{"compound": "CeB4", "space_group": "P4/mbm", "method": "r2SCAN meta-GGA", "maximum local moment m_max [Bohr magnetons]": 0.22, "net magnetization [T]": 0.06, "magnitude of the spin polarization at the Fermi level [%]": 30}
{"compound": "Co3Be2P", "space_group": "P-3m1", "method": "r2SCAN meta-GGA", "maximum local moment m_max [Bohr magnetons]": 0.47, "net magnetization [T]": 0.00, "magnitude of the spin polarization at the Fermi level [%]": 0.0, "FM stabilisation energy against the most favourable competing order [meV per magnetic atom]": -9}
{"compound": "FeGaSb2", "space_group": "I-42d", "method": "r2SCAN meta-GGA", "maximum local moment m_max [Bohr magnetons]": 3.31, "net magnetization [T]": 0.00, "FM stabilisation energy against the most favourable competing order [meV per magnetic atom]": -279}
{"compound": "Fe3Ti5O12", "space_group": "P1", "method": "r²SCAN+U", "remark": "the magnetic order is undecided", "maximum local moment m_max [Bohr magnetons]": 3.41, "net magnetization [T]": 0.11, "FM stabilisation energy against the most favourable competing order [meV per magnetic atom]": -13.6}
{"compound": "Mn2(SO4)3", "space_group": "R3", "method": "r²SCAN+rVV10", "maximum local moment m_max [Bohr magnetons]": 4.23, "net magnetization [T]": 0.11, "FM stabilisation energy against the most favourable competing order [meV per magnetic atom]": -13}
{"compound": "Mn2SiO5", "space_group": "C2/c", "method": "r2SCAN meta-GGA", "maximum local moment m_max [Bohr magnetons]": 3.23, "net magnetization [T]": 0.00, "FM stabilisation energy against the most favourable competing order [meV per magnetic atom]": -78}
{"compound": "YNb2V2Fe8", "space_group": "P6/mmm", "method": "r2SCAN meta-GGA", "maximum local moment m_max [Bohr magnetons]": 2.74, "net magnetization [T]": 0.00, "magnitude of the spin polarization at the Fermi level [%]": 0.0}
{"compound": "cubic EuF2", "method": "r²SCAN+rVV10", "remark": "the magnetic order is undecided", "maximum local moment m_max [Bohr magnetons]": 6.77, "net magnetization [T]": 1.69, "magnitude of the spin polarization at the Fermi level [%]": 100, "FM stabilisation energy against the most favourable competing order [meV per magnetic atom]": 1.3}
{"compound": "HgUF6", "space_group": "P42/m", "method": "r²SCAN+U", "remark": "the magnetic order is undecided", "maximum local moment m_max [Bohr magnetons]": 1.67, "net magnetization [T]": 0.20, "FM stabilisation energy against the most favourable competing order [meV per magnetic atom]": -0.1}
{"compound": "Cu3Pd2O5", "space_group": "P42/m", "method": "r2SCAN meta-GGA", "maximum local moment m_max [Bohr magnetons]": 0.58, "net magnetization [T]": 0.00, "FM stabilisation energy against the most favourable competing order [meV per magnetic atom]": -40}
{"compound": "CsRe3Te3", "space_group": "P63/m", "method": "r²SCAN+rVV10", "remark": "the magnetic order is undecided", "maximum local moment m_max [Bohr magnetons]": 0.53, "net magnetization [T]": 0.11, "magnitude of the spin polarization at the Fermi level [%]": 65, "FM stabilisation energy against the most favourable competing order [meV per magnetic atom]": 0.8}
{"compound": "MnTeO4", "space_group": "Cm", "method": "r2SCAN meta-GGA", "maximum local moment m_max [Bohr magnetons]": 3.91, "net magnetization [T]": 0.74, "magnitude of the spin polarization at the Fermi level [%]": 58, "FM stabilisation energy against the most favourable competing order [meV per magnetic atom]": 8}